Calculated properties

formula  case  functional  remark  isotropic ²⁵Mg hyperfine coupling a [MHz]  axial ²⁵Mg hyperfine coupling b (A∥ = a + 2b) [MHz]
magnesia  Ti-for-Mg substitution complexed with a B-for-Mg substitution, charge +1, spin 1, about C1 symmetry, nucleus: Mg with 5 O at 2.01 to 2.10 Å, 3.05 Å from the atom with the most spin  PBEsol on HSE06 geometries  the isotropic part lacks core polarization  -3.52  -0.37
4H-carborundum  Mg-for-Si substitution complexed with a F-for-C substitution, 4H polytype, charge 0, spin 1/2, on the hexagonal site of C and the quasi-cubic site of Si, about C1 symmetry, nucleus: Mg with 1 F at 2.06 Å and 3 C at 2.06 to 2.07 Å, part of the defect, 3.26 Å from the atom with the most spin  DD-PBE0 on HSE06 geometries  this charge is never the stable one; the isotropic part lacks core polarization  -1.19  -0.59
m-hafnium dioxide  Zr-for-Hf substitution complexed with a Mg-for-Hf substitution, charge -1, spin 1/2, about C1 symmetry, nucleus: Mg with 6 O at 2.02 to 2.24 Å, part of the defect, 2.17 Å from the atom with the most spin  r2SCAN on HSE06 geometries  this charge is never the stable one; the isotropic part lacks core polarization  1.96  -0.19